1. hexagonal YPd4Ga3 (10-16) surface (P63/mmc): r²SCAN work function 4.18 eV
2. orthorhombic TaFe3 (010) surface (Cmcm): r²SCAN work function 4.77 eV
3. hexagonal HfNbMn3Ge (11-20) surface (P63mc): r²SCAN work function 4.00 eV
4. monoclinic V4Rh (510) surface (C2/m): r²SCAN work function 4.56 eV
5. tetragonal Fe5Be5GaSi4 (310) surface (I4), treated as non-magnetic: r²SCAN work function 4.44 eV
6. Sc3Pt4In (Pmma), (221) surface: r²SCAN work function 3.88 eV
7. rhombohedral Hf3Ta3Bi2 (10-10) surface (R32): r²SCAN work function 3.59 eV
8. CaCo3O6 (Cmcm), (001) surface: r²SCAN work function 1.94 eV
9. tetragonal LaSbS (111) surface (P4/nmm): r2SCAN+rVV10 work function 3.51 eV
10. tetragonal ordered W0.8Mo0.2 (231) surface (I4/m): r²SCAN work function 4.31 eV
11. hexagonal GaSnSb (11-21) surface (P63/mmc): r2SCAN+rVV10 work function 4.64 eV
12. triclinic Ni13Pt2 (001) surface (P-1): r²SCAN work function 4.63 eV
13. hexagonal Mn5FeGe3 (10-10) surface (P63/mcm): r²SCAN work function 4.39 eV
14. orthorhombic CeRe4Al2 (010) surface (Cmmm): r²SCAN work function 2.37 eV
15. Mn2B5 (P63/mmc), (10-10) surface, no spin: PBEsol work function 4.78 eV
16. cubic MgMnNi4 (110) surface (F-43m): r²SCAN work function 4.12 eV